crystal  symmetry  system  theory  ∫(ρ↑ − ρ↓) dV over the atom's Voronoi cell [electrons]
beta-Si3N4  P63/m  Au on Si's site, charge +1, spin 1, about C1 symmetry, nucleus: Si with 4 N at 1.70 to 1.76 Å, 1.76 Å from the atom with the most spin  DD-PBE0 on HSE06 geometries  0.008